Computed values

| Crystal | Case | Method | Remark | O 1s XPS binding energy shift (initial-state approximation) referenced to the mean of all O sites in the defect-free film [eV] | O 1s binding energy shift in the initial-state approximation, relative to the same atom without the defect [eV] |
|---|---|---|---|---|---|
| Ga2O3 with an amorphous structure | O atom (bonded to 4 Ga; 3.35 Å from the defect) at an O vacancy holding one H (charge +1; as H on metal; the missing O was bonded to 3 Ga; nearest metals Ga at 1.7 Å, Ga at 2.5 Å, Ga at 2.6 Å, Ga at 3.6 Å and Ga at 3.6 Å) | r2SCAN | not checked against measurements; a learned potential made the glass; includes a lasting rearrangement of the glass; without the cell's charged background, about 0.2 eV higher per unit of positive charge; with the core hole its sign may differ | 0.04 | -0.05 |